First-principles data

Calculations on a 2D sheet of Hf₄TeS₇ with DFT-r2SCAN (remark: doubtful: the cell and its end members may not have kept one structure) yield an energy of mixing from HfS2 and HfTe2 as such sheets of 4.164 meV/atom.
With revPBE, we obtain for a sheet of Hf4Te7S (remark: doubtful: it includes the strain energy of another functional's geometry) an energy of mixing from HfS2 and HfTe2 as such sheets of 3.816 meV/atom.